First-principles data

crystal  system  method  remark  result
methylated amorphous SiO2 (a model of SiOCH), with 2.8 Si-CH3 and 1.4 OH per nm²  benzenethiol adsorbed, 1.45 nm² cell  transition-state theory on rev-vdW-DF2//r2SCAN+rVV10  not checked against measurements; one patch of a glass that a learned potential made; the slab may have a lower form  activation energy of non-dissociative desorption at 250 °C (Arrhenius) 0.66 eV; common logarithm of k$_{des}$ in s⁻¹ for the molecularly adsorbed species leaving intact at 150 °C 9.1; common logarithm of k$_{des}$ in s⁻¹ for the molecularly adsorbed species leaving intact at 250 °C 10.6; common logarithm of k$_{des}$ in s⁻¹ for the molecularly adsorbed species leaving intact at 350 °C 11.6; common logarithm of k$_{des}$ in s⁻¹ for the molecularly adsorbed species leaving intact at 450 °C 12.3
amorphous HfO$_{2}$ with 6.7 OH/nm²  (cyclopentadienyl)tris(dimethylamido)hafnium adsorbed on a full inhibitor layer of butanethiol (bound by BuSH + OH* → C4H9S* + H2O; 3.3 per nm²), 1.19 nm² of surface per supercell  transition-state theory on r2SCAN+rVV10  not checked against measurements; one patch of a glass that a learned potential made; with estimated vibrations  activation energy of non-dissociative desorption at 250 °C (Arrhenius) 0.73 eV; log10(A$_{des}$ / s⁻¹) for molecular desorption at 250 °C 19.1; common logarithm of k$_{des}$ in s⁻¹ for the molecularly adsorbed species leaving intact at 150 °C 10.4; common logarithm of k$_{des}$ in s⁻¹ for the molecularly adsorbed species leaving intact at 250 °C 12.1